At the DFT-r2SCAN level, Ru at the symmetric Σ9 (221)[1-10] tilt GB in Rh (fcc) (substitutional solute on the Rh site, 4.62 atoms nm⁻²) shows a min. Ru-Rh interatomic distance, d_min of 2.65 Å, a closest Ru-Ru approach of 2.69 Å, a Bader charge on the ruthenium solute of 0.24 e and a Δδn (normal expansion, relative to clean GB) of -0.01 Å.